First-principles data

r2SCAN ΔSCF on r2SCAN+rVV10 geometries gives a surface Ru atom (bonded to H, 6 Al and 4 Ru, and to 2 B of the adsorbate; 0.2 Å above the adsorbate-free surface's top heavy atom) beside reacted B2H6 (split into B2H4 (on Ru) and 2 × H (on Ru)) on bare RuAl(110) surface (coverage 1.00 per nm²) (remark: its lab check passed, but had no case like this; other products may be lower) a core-level Ru 3d5/2 binding-energy shift (relative to the substrate's own line) of 0.64 eV, an initial-state part of the Ru 3d5/2 shift (relative to the substrate's own line) of 0.53 eV and a final-state (screening) part of the Ru 3d5/2 shift (relative to the substrate's own line) of 0.11 eV.